antipolar orthorhombic (Pbca) ZrO2 doped with 12.5 cat.% Ga, charge-compensated by oxygen vacancies on 3.12% of the O sites, in-plane cell vectors of the polar phase's (111) plane scaled by 0% biaxial strain, own orientation of lowest energy, one special quasi-random Zr28Ga4O62 cell
functional: r²SCAN+rVV10
effective coordination number of Ga: 5.6
mean bond length of Ga: 2.018 Å
effective coordination number of Zr: 6.6
mean bond length of Zr: 2.142 Å
effective coordination number of O: 3.3
mean bond length of O: 2.125 Å

layered hexagonal GaN co-doped with 8.33 cat% Zn and 8.33 cat% Zr, held flat, in-plane cell vectors of the wurtzite phase's (0001) plane scaled by 0% biaxial strain, one special quasi-random Ga40Zn4Zr4N48 cell
functional: r²SCAN+rVV10
effective coordination number of Ga: 3.1
mean bond length of Ga: 1.859 Å
effective coordination number of Zn: 3.0
mean bond length of Zn: 1.915 Å
effective coordination number of Zr: 3.9
mean bond length of Zr: 2.031 Å

rock salt GaN with Li on 16.7% of the cation sites and Ta on 16.7% of the cation sites, stress-free, one quasi-random Ga32Li8Ta8N48 cell
functional: r²SCAN+rVV10
effective coordination number of Ga: 5.5
mean bond length of Ga: 2.094 Å
effective coordination number of Ta: 5.5
mean bond length of Ta: 2.070 Å
effective coordination number of Li: 5.8
mean bond length of Li: 2.205 Å

Mg+W co-substituted GaN in the zinc blende structure (cation site fractions: Mg 37.5%, W 12.5%), zero external stress, random alloy modelled by one Ga24Mg18W6N48 SQS
functional: r²SCAN+rVV10
effective coordination number of Ga: 3.7
mean bond length of Ga: 1.940 Å
effective coordination number of Mg: 3.8
mean bond length of Mg: 2.059 Å
effective coordination number of W: 3.9
mean bond length of W: 1.867 Å